DFT results

Task: estimate the r²SCAN+rVV10 result for ZrSrCl6 (space group No. 148).
Answer: ΔHf -2.43 eV per atom

Q: What does r²SCAN+rVV10 give for C20H14N6PdS4 (space group No. 2)?
A: The ΔHf is 0.09 eV per atom.